1. potassium manganese gallium arsenide KMnGa₂As (P4/mmm, #123): r²SCAN formation energy -0.4 eV per atom
2. cesium cobalt oxide Cs₃Co₂O₅ (C2/m, #12): r2SCAN+U formation energy -1.4 eV per atom
3. protactinium ruthenium antimonide PaRuSb (Pnma, #62): r²SCAN calculated band gap 0.5 eV
4. lithium niobium nitride LiNbN₂ (P2/m, #10): r2SCAN+rVV10 calculated least direct gap 1.36 eV
5. titanium vanadium fluoride TiVF₆ (P4/mcc, #124): r2SCAN+rVV10 density 3.13 g/cm³, cohesive energy 5.40 eV/atom, states at Fermi level 0.29 per eV per atom
6. La-Co compound LaCo₃ (R3̄m, #166): r²SCAN largest atomic moment 1.90 μB, magnetisation 0.00 T, size of the spin polarisation at Fermi level 0.0 %, lead of parallel spins over the best other order -15.7 meV per magnetic atom
7. iron chromium vanadium oxide FeCrVO₇ (Cc, #9): r2SCAN+U formation energy -1.8 eV per atom
8. CaEuNH (P63mc): r2SCAN+U energy of the trivalent state above the divalent one 0.37 eV per ion, shrinkage in volume from the divalent to the trivalent state 6.0 %
9. Na₂GeO₂Te (Cmc2₁, #36): r²SCAN density 3.91 g/cm³, cohesive energy 3.72 eV/atom
10. cadmium vanadium fluoride CdVF₄ (Cmmm, #65), start: HSE06: spin-polarised G0W0 from HSE06 (with PBE+U's spin-orbit coupling added) band gap by G0W0 from HSE06 with spin-orbit coupling 3.63 eV, splitting of the conduction edge between the spins by G0W0 from HSE06 with spin-orbit coupling 0.20 eV, margin from the conduction edge up to the lowest empty d level by G0W0 from HSE06 with spin-orbit coupling 4.00 eV
11. FeNbI6 (P-31m): r2SCAN+U+rVV10 volume 36 Å³ per atom
12. CaEu₃Cl₄F₄ (P4mm, #99): r2SCAN+U, with Eu²⁺ and U = 5 eV position of the lowest empty 4f level by r2SCAN+U 13.2 eV, position of the highest filled 4f level by r2SCAN+U 2.6 eV